Calculated properties

Within r2SCAN on HSE06 geometries, the point defect Pt_Zn in wurtzite zinc oxide in P63mc (charge -1, spin 1/2, about Cs symmetry, nucleus: Zn with 4 O at 1.95 to 2.02 Å, 3.73 Å from the atom with the most spin) is found to have a ⁶⁷Zn quadrupolar coupling constant CQ of 9.56 MHz and a net spin within the atom's Voronoi cell of 0.008 electrons.
Ta_Sn-Zn_Sn in rutile tin dioxide (charge +1, spin 1, about C1 symmetry, nucleus: Zn with 4 O at 1.94 to 2.22 Å, part of the defect, 2.31 Å from the atom with the most spin) was studied in PBEsol on HSE06 geometries (remark: not a gapped ground state in this method), where its ⁶⁷Zn quadrupolar coupling constant CQ equals 17.2 MHz and its net spin within the atom's Voronoi cell equals 0.016 electrons.
La on Al's site next to Zn on Al's site in α-Al2O3 in R-3c (charge 0, spin 1/2, about C1 symmetry, nucleus: Zn with 4 O at 1.88 to 2.06 Å, part of the defect, 2.43 Å from the atom with the most spin) was studied in HSE06, where its ⁶⁷Zn quadrupolar coupling constant CQ equals 26.0 MHz, its nuclear quadrupole coupling asymmetry η equals 0.42, its net spin within the atom's Voronoi cell equals 0.001 electrons, its net s-electron spin within the atom's projector augmented-wave sphere equals -0.003 electrons, its net p-electron spin within the atom's projector augmented-wave sphere equals -0.005 electrons and its d contribution to the site's PAW-sphere spin magnetisation equals 0.008 electrons.
Within r2SCAN on HSE06 geometries, Sc_Ga-Zn_Ga in alpha-gallium nitride (charge 0, spin 1/2, about Cs symmetry, nucleus: Zn with 4 N at 1.97 to 2.22 Å, part of the defect, 2.22 Å from the atom with the most spin) is found to have a ⁶⁷Zn quadrupolar coupling constant CQ of 41.2 MHz and a net spin within the atom's Voronoi cell of 0.036 electrons.